Computed values

crystal, case, functional, remark, result
gas-phase dissociation NbCl5(NMe3)⁺ (in loosely held pieces) → NbCl5⁺ + NMe3, -, ωB97M-V//ωB97X-D3(BJ), not checked against measurements, E_diss at 0 K 2.89 eV
Au at the coincidence-site interface formed by joining Mo(110) to Ru(0001), "most stable site, one solute atom per 1.05 nm², matched at 15:16 surface cells, rotated by 24.7°, Ru strained by 3% and 0.9%", r2SCAN, "an idealized interface, with no sites tried inside the Ru", minimum Au-Ru distance from the solute 2.60 Å; minimum Au-Mo distance from the solute 2.68 Å; atoms-in-molecules (AIM) charge of the Au solute atom -1.00 e; volume of the Voronoi polyhedron around the Au solute 16.6 Å³
gaseous Fe(CO)4(NMe3)⁺, "doublet, cation of: tetracarbonyl(trimethylamine)iron", ωB97X-D3(BJ), -, Fe Hirshfeld charge 0.06 e; least positive Hirshfeld partial charge among the CO ligands 0.12 e; most positive Hirshfeld charge on a single CO ligand 0.15 e; Hirshfeld group charge on the Me3N ligand 0.40 e; Hirshfeld Nα − Nβ for the Fe atom 0.91; lowest CO ligand spin population (Hirshfeld) 0.00
"AbA AbA-stacked WSSe bilayer with the lower layer ordered S-W-Se and the upper layer Se-W-S, from the bottom", "under a vertical pressure of 2 GPa, sites lettered from the bottom, anions in capitals", LDA, not checked against measurements, ΔH relative to AbA BcB 130.91 meV per unit cell; interlayer separation measured between the facing planes of atoms 3.545 Å
hydroxylated α-Al2O3(1-102) substrate with 4.1 × 10¹⁴ terminal and 4.1 × 10¹⁴ bridging OH groups per cm², "surface O atom (bonded to 2 H and Al; donating 2 H bonds to O; level with the adsorbate-free surface's top heavy atom) beside reacted H2S (split into SH (on Al) and H (on O)), coverage 0.82 per nm²", PBEsol ΔSCF on r2SCAN+rVV10 geometries, "its lab check passed, but had no case like this; other products may be lower", BE(O 1s) relative to E_vac of the surface prior to adsorption (single-line experimental calibration) 537.92 eV; oxygen 1s core-electron binding energy shift (ΔCEBE) from the same level in the substrate 2.05 eV
monoclinic hafnium dioxide, "lithium–yttrium defect pair (Li(i)–Y(Hf)), charge -1, spin 1/2, about C1 symmetry, nucleus: Hf with 7 O at 2.06 to 2.27 Å and 1 Li at 2.44 Å, with the most spin", DD-PBE0 on HSE06 geometries, "hardly checked against measurements for such a metal; this charge is never the stable one; the orbital term is left out, and may be large; the isotropic part lacks core polarization", Hf-177 isotropic HFCC -1.01 MHz; axial part (A∥ − A_iso)/2 of the ¹⁷⁷Hf hyperfine tensor 7.96 MHz
CH3CH2I(ads) → C2H5(ads) + I(ads) on Ir(111) at an I precoverage of 4.8 nm⁻², 1.03 nm² cell, rev-vdW-DF2, this method missed its lab check on clean surfaces' barriers; any barrier to entering the layer is left out; further bonds break past the saddle, ETS relative to the gas-phase reactant -0.27 eV
"aqueous HO2⁻ etching of the Ti-N bond in TiF3-NHTi(OH)3, the O-O bond of the etchant unbroken (cluster model of oxidised TiN_x surfaces)", "3 further explicit waters, etchant at 1 mol/L, a path on which the metal first binds the new group", r2SCAN-D4/SMD//B3LYP-D4, "this method missed its lab check; the change with temperature is unreliable; the metal has fewer neighbors than in many solids, so may react far more easily than its film; the metal may hold too few waters; ωB97M-V's barriers on metals are below measured ones; forms with a further bridge, which can be much lower, were left out", decadic logarithm of the Eyring–Polanyi rate per bond in s⁻¹ at 80 °C with etchant at 1 mol dm⁻³ 8.5
clean beta-phase Si3N4(0001) substrate after MoF6 adsorption, "coverage 0.67 per nm², intact", r2SCAN+rVV10, "partly dissociated, with a bond stretched by over 18%; the gap nearly closes, so it's sensitive to the cell and method; the surface is metastable, as it has a lower form; at best metastable, as a reacted form is lower in r2SCAN+rVV10", energy cost of deforming the surface to its adsorbed geometry 0.44 eV; ΔE_def of the adsorbate 1.24 eV; adsorbate-surface interaction energy E_int at the adsorbed geometry -3.48 eV; nonlocal correlation contribution to the adsorption energy (dispersion) -0.26 eV
Cl/Al(111) at a coverage of 1.2 atoms/nm², "recoil ejection of Cl from the surface, kick along the outward normal to the Cl atom, which has 1 Cl-Al bond to the surface and is outermost, 0.83 nm² cell at 0 K, one trajectory after a recoil of 4.799 eV", r2SCAN molecular dynamics, the fragment may still share charge with the slab where its flight was stopped, ΔE_pot at 10.26 fs 0.66 eV; ΔE_pot at 22.32 fs 1.53 eV; ΔE_pot at 36.21 fs 2.21 eV; ΔE_pot at 49.36 fs 2.65 eV; ΔE_pot at 67.1 fs 3.06 eV; ΔE_pot at 83.32 fs 3.35 eV
non-crystalline Ga-Zn oxide of metal composition Ga:Zn = 5:1, "Zn atom (bonded to 4 O at 1.98 to 2.03 Å), defect-free, quenched sample 3", HSE06 on r2SCAN geometries, such values missed their lab check; a learned potential made the glass, ⁶⁷Zn NMR quadrupolar coupling parameter C_Q 19.7 MHz
amorphous In-Ga-Zn oxide (In:Ga:Zn = 5:1:6), "O atom (bonded to 2 In, 1 Ga and 1 Zn; 2.37 Å from the defect) at interstitial H (charge +1; as a hydroxyl; nearest metals In at 2.6 Å, In at 2.7 Å, In at 2.7 Å, Zn at 2.9 Å and Ga at 2.9 Å)", r2SCAN, such values missed their lab check; a learned potential made the glass; includes a lasting rearrangement of the glass, ¹⁷O C_Q 3.85 MHz; EFG asymmetry parameter η 0.85
bare (110) surface of rutile SnO2, "etch step *OH + *OH → *O + H2O(g) (H2O forming from OH and a neighbouring OH; once the site has reacted with 2 HBr), 1.29 nm² cell", rev-vdW-DF2//r2SCAN+rVV10, not checked against measurements; sensitive to the slab's thickness; the initial surface may have a lower form, reaction barrier height 2.14 eV; reverse activation energy relative to the adsorbed products 0.68 eV
InAs(110) (clean surface), "C atom (in C2H6N; bonded to 3 H and N; one of 2 alike) of the adsorbed product of the step SiMe3(NMe2) → SiMe3* + NMe2*, coverage 0.64 per nm²", r2SCAN ΔSCF on r2SCAN+rVV10 geometries, "its lab check passed, but had no case like this; the product may have lower forms", BE(C 1s) relative to E_vac of the surface prior to adsorption (single-line experimental calibration) 289.51 eV
clean Si-Co-Si trilayer-terminated CoSi2(111), "surface Co atom (bonded to 7 Si, and to Cl of the adsorbate; 0.5 Å below the adsorbate-free surface's top heavy atom; one of 2 alike) beside reacted SnCl4 (split into Cl2Sn (on Co and Si) and 2 × Cl (on Co and Si)), coverage 0.91 per nm²", PBEsol ΔSCF on r2SCAN+rVV10 geometries, "its lab check passed, but had no case like this; other products may be lower", cobalt 2p3/2 core-electron binding energy shift (ΔCEBE) from the same level in the substrate -0.21 eV
parallel bilayer of GaSe-type InS in AbbA BccB stacking, "sites lettered from the bottom, anions in capitals", optB86b-vdW, not checked against measurements, VBM relative to the vacuum level above -6.283 eV; conduction band minimum relative to the top vacuum level -4.918 eV